Computed values

[rev-vdW-DF2//r²SCAN+rVV10] pristine amorphous HfO2 surface, reaction Hf* + CF3COOH(g) → Hf(CF3COO)* + H* (on O) at a top Hf atom (originally bonded to 5 O), 1.19 nm² cell (remark: not checked against measurements; one patch of a glass that a learned potential made): ligand uptake energy (negative = exothermic) = -2.60 eV
[HSE06-D3(BJ)//r²SCAN+rVV10] F-covered amorphous Al2O3 (7.2 F atoms/nm²), reaction Al(CO)* + CO(g) → Al(CO)2* at a top Al atom (originally bonded to 2 O and 2 F), 1.11 nm² cell (remark: not checked against measurements; a state may be metastable; one patch of a glass that a learned potential made; the surface is metastable, as it has a lower form): ligand uptake energy (negative = exothermic) = 0.52 eV